Crystal, Space group, Case, lab value, Method, Remark, Result
ZnTe, F-43m, -, "band gap 2.26 eV (cubic, 300 K)", an optimally tuned hybrid with spin-orbit coupling, -, calculated E_gap 2.26 eV
PbZrO4, P21212, no spin, -, r²SCAN, -, formation energy from the elements -2.32 eV atom⁻¹
Cu2HgSiTe3S, "Cm, no. 8", -, -, r2SCAN+rVV10, -, modulus of rigidity (G) 24 GPa; E-modulus 64 GPa
Lu4Zr3O12, "P-1, no. 2", -, -, an optimally tuned hybrid with spin-orbit coupling, -, calculated E_gap 6.51 eV
Sr6CaSn(BO3)6, "R-3, no. 148", -, -, r²SCAN, -, formation energy from the elements -2.96 eV atom⁻¹
Ag2CdGeSe4, Pc, carriers: electrons, -, HSE06, -, "smallest principal electron effective mass (HSE06) 0.12 m0; HSE06 conduction-band effective mass in the heavy-mass direction 0.13 m0; assured m*_DOS,e (HSE06) 0.12 m0; HSE06 Fermi surface complexity factor for electrons 0.9; assured Nv*K* for electrons (HSE06) 0.9; minimum vertical separation between the two lowest conduction bands near the CBM (HSE06) 1.09 eV"
ZnScGaO4, "R3m, no. 160", -, -, r2SCAN+rVV10, -, bulk modulus B 189 GPa
Sr-åkermanite (Sr2MgSi2O7), -, -, -, "strained cells' levels (r2SCAN, without spin-orbit coupling)", -, hole deformation potential 2.3 eV
Sr5Ti5O13, "P-1, no. 2", -, -, r²SCAN, -, formation energy from the elements -3.23 eV atom⁻¹
Al2Si2O7, "C2/c, no. 15", -, -, Boltzmann equation in r2SCAN, -, "r2SCAN BTE coherent share of κ_lat at 300 K 2.49 %; ratio of κL in the most conductive direction to that in the least conductive at 300 K (Boltzmann transport, r²SCAN) 1.20; 300 K lattice thermal conductivity (LTC) in the lowest-κ direction from r2SCAN Boltzmann transport calculations 20.09 W/mK; ⟨Γ/ω⟩ (phonon BTE, r2SCAN, 300 K) 0.74 %; mean phonon thermal conductivity at 300 K calculated with the r2SCAN functional 21.81 W/mK"
Zn2TeS, "I-42d, no. 122", -, -, r2SCAN+rVV10, -, formation energy from the elements -0.72 eV atom⁻¹
CoRu7, P-6m2, -, -, r²SCAN, -, bulk modulus B 313 GPa
HfTa3C4, "Pm-3m, no. 221", -, -, r²SCAN, -, formation energy from the elements -0.80 eV atom⁻¹
Cu2HgIn2S5, "Cm, no. 8", -, -, HSE06, -, "lattice thermal conductivity κa at 300 K (Boltzmann transport, HSE06 hybrid functional) 1.58 W/mK; κph,b (300 K, HSE06 BTE) 2.33 W/mK; c-axis lattice thermal conductivity at 300 K from the Boltzmann transport equation with HSE06 1.71 W/mK; cutoff MFP giving half of the total lattice thermal conductivity at 300 K by the BTE with the HSE06 hybrid functional 58.6 nm; orientation-averaged phonon thermal conductivity at 300 K excluding phonon-isotope scattering (BTE with the HSE06 hybrid functional) 1.88 W/mK; HSE06-BTE ratio of four-phonon to total scattering for heat-conducting modes at T = 300 K 27.6 %"
SmSbTe, "P4/nmm, no. 129", (001) face, -, r²SCAN, -, work function φ 5.48 eV
SrIn2Se4, "Fddd, no. 70", -, -, r2SCAN+rVV10, -, modulus of rigidity (G) 19 GPa; E-modulus 48 GPa
MgTiN2, "R-3m, no. 166", -, -, "MPB, on r2SCAN with the gap of HSE06", -, smallest centre-to-centre separation of a waveguide pair at λ = 1310 nm 978 nm
Ni4TiGeO8, "Cm, no. 8", -, -, r2SCAN+U, -, mass per unit volume 5.54 g/cm^3; decomposition energy (negative if stable) 85 meV atom⁻¹
NaBS2, R-3c, -, -, r2SCAN+rVV10, -, calculated E_gap 2.75 eV
MgRh2Ge2O8, "Imm2, no. 44", "temperature: 300, grain: 20", -, "Boltzmann equation in PET-OMat, on a structure that the potential relaxed and DFT didn't", -, "direction-averaged lattice thermal conductivity at 300 K from the phonon BTE with a machine-learning interatomic potential 22.96 W/mK; lattice contribution to the thermal conductivity at 300 K, maximum over all directions (Boltzmann transport, machine-learnt potential) 24.56 W/mK; κL along the lowest-κ direction at 300 K (MLIP, BTE) 20.93 W/mK; κph anisotropy ratio (max/min, 300 K, MLFF + BTE) 1.17; isotopically pure mean κL at 300 K (MLIP, BTE) 23.31 W/mK; average phonon linewidth as a percentage of frequency at 300 K from a BTE calculation with a machine learning potential (MLP) 1.00 %"
CsDyCdTe3, "Cmcm, no. 63", -, "density 5.956 g/cm³ (orthorhombic, calculated from X-ray cell)", r2SCAN+rVV10, -, mass per unit volume 5.95 g/cm^3; decomposition energy (negative if stable) -21 meV atom⁻¹
ScVTe2O8, "P2_1/c, no. 14", (100) face, -, r2SCAN+rVV10, -, IP 7.45 eV
hexagonal InGaO3, P63/mmc, -, -, r²SCAN, -, "max. principal κL (300 K, BTE, r2SCAN) 24.06 W/mK; lattice thermal conductivity enhancement on isotopic purification at 300 K (r2SCAN) 0.44 %"
Sb4TeS2, R-3m, -, -, r2SCAN+D4, -, formation energy from the elements -0.09 eV atom⁻¹
CaPdBi2, "P4/nmm, no. 129", (100) face, -, r²SCAN, perhaps lowered by a distortion, surface energy σ 0.56 J m-2
AgCuHgSnTe4, "I-4, no. 82", -, -, "Meep, on r2SCAN", -, wire grid polarizer contrast ratio at 365 nm 24.8 dB; WGP transmittance at 365 nm 67 %
LuOs2Si2, I4/mmm, -, -, r²SCAN, -, modulus of rigidity (G) 87 GPa; E-modulus 226 GPa
Hf2TcAl, "P4/mmm, no. 123", -, -, r²SCAN, -, cell volume per atom 17.9 Å³/atom
CsKAg2Te2, "P-3m1, no. 164", -, -, r2SCAN+rVV10, -, formation energy from the elements -0.76 eV atom⁻¹
NaRh6As4, "P-6m2, no. 187", -, -, r²SCAN, -, magnetic moment 0.00 Bohr magnetons per atom
chalcopyrite CdGeP2, "I-42d, no. 122", -, -, "strained cells' levels (r2SCAN, without spin-orbit coupling)", -, hole deformation potential 1.1 eV
BaBS3, "Pnnm, no. 58", -, -, DD-RSH-CAM with spin-orbit coupling, -, calculated E_gap 4.59 eV